With the Wannier-Mott model (on r2SCAN's masses and permittivity), we obtain for AgCuI<sub>2</sub> [I-42d, No. 122] a Wannier exciton Bohr radius a<sub>X</sub> of 20.8 Å and an exciton binding energy E<sub>b</sub> (Wannier–Mott model) of 0.065 eV.
With the Wannier-Mott model (on r2SCAN's masses and permittivity), we obtain for CsSn<sub>2</sub>Br<sub>5</sub> [I4/mcm, No. 140] a Wannier exciton Bohr radius a<sub>X</sub> of 5.3 Å and an exciton binding energy E<sub>b</sub> (Wannier–Mott model) of 0.296 eV.
Calculations on cotunnite-type PbBr2 [Pnma] with the Wannier-Mott model (on r2SCAN's masses and permittivity) yield a Wannier exciton Bohr radius a<sub>X</sub> of 8.0 Å and an exciton binding energy E<sub>b</sub> (Wannier–Mott model) of 0.159 eV.
Calculations on LiGaPo<sub>2</sub> [I-42d, No. 122] with the Wannier-Mott model (on r2SCAN's masses and permittivity) yield a Wannier exciton Bohr radius a<sub>X</sub> of 54.5 Å and an exciton binding energy E<sub>b</sub> (Wannier–Mott model) of 0.016 eV.
With the Wannier-Mott model (on r2SCAN's masses and permittivity), we obtain for CuIn<sub>2</sub>Te<sub>3</sub>Br [P1, No. 1] a Wannier exciton Bohr radius a<sub>X</sub> of 32.5 Å and an exciton binding energy E<sub>b</sub> (Wannier–Mott model) of 0.027 eV.
Calculations on K<sub>2</sub>NaBN<sub>2</sub> [C2/m, No. 12] with the Wannier-Mott model (on r2SCAN's masses and permittivity) yield a Wannier exciton Bohr radius a<sub>X</sub> of 3.2 Å and an exciton binding energy E<sub>b</sub> (Wannier–Mott model) of 0.721 eV.
Calculations on Li<sub>2</sub>SiS<sub>3</sub> [Cmc2<sub>1</sub>, No. 36] with the Wannier-Mott model (on r2SCAN's masses and permittivity) yield a Wannier exciton Bohr radius a<sub>X</sub> of 4.5 Å and an exciton binding energy E<sub>b</sub> (Wannier–Mott model) of 0.391 eV.
With the Wannier-Mott model (on r2SCAN's masses and permittivity), we obtain for SrSnSe<sub>2</sub> [C2/c, No. 15] a Wannier exciton Bohr radius a<sub>X</sub> of 31.9 Å and an exciton binding energy E<sub>b</sub> (Wannier–Mott model) of 0.025 eV.